Formula, Space group, System, Theory, Remark, Result
rhombohedral ordered ScIn0.5Ga0.5O3, "R3, rhombohedral", "R3-ordered, unlike-pair fraction 12%", PBE, -, calculated band-gap energy 3.0 eV
monoclinic ordered MoS0.5Se0.5Te, "Cm, monoclinic", -, rVV10, -, minimum distance from Te to its nearest neighbors 2.740 angstrom; largest Te–ligand distance in the first coordination shell 2.773 angstrom
rhombohedral yttrium scandium indium nitride (YSc2InN4), "R3m, rhombohedral", -, PET-MAD-S 1.6 (machine-learned potential), -, polycrystalline shear modulus in the Voigt-Reuss-Hill approximation 119.1 GPa; Hill-averaged Young's modulus 291.6 GPa; elastic stiffness coefficient c11 353.1 GPa; elastic stiffness coefficient c12 93.70 GPa; elastic stiffness coefficient c13 81.12 GPa; elastic stiffness coefficient c33 367.4 GPa
monoclinic Fe-Co-Pt-Ni compound Fe4CoPtNi4, "Pm, monoclinic", (001)-plane biaxial strain: +1.5%, MACE-MPA-0 (machine-learned potential), -, cell volume per atom 12 Å³ per atom
orthorhombic strontium palladium oxide (Sr2PdO3), "Immm, orthorhombic", "ε_[001] = +1%, uniaxial", PET-OMat-S+D3(BJ) (machine-learned potential), without LO-TO splitting, top zone-centre optical mode 631 cm-1
hexagonal ordered Sn0.75Si0.25, "P-6m2, hexagonal", -, PBEsol, -, "density 5.218 g/cm³; average nearest-neighbor distance 2.640 angstrom; lattice constant a 4.399 angstrom; unit-cell parameter c 14.60 angstrom; ⟨dNN⟩ (Sn site, 4-fold coordination) 2.749 angstrom"
iron gallium sulfide (FeGa2S4), -, two-dimensional crystal, PBEsol, not the ground state, "near-Fermi-level density of states (DOS, window half-width ≈ 0.2 eV) 0.612 states/eV per atom; spin polarization ratio near the Fermi energy -42.32 %; largest atomic spin magnetic moment 3.091 μ_B"
Hf5C2Ge2Sn, R3m, -, r2SCAN, -, "near-Fermi-level density of states (DOS, window half-width ≈ 0.2 eV) 0.442 states/eV per atom"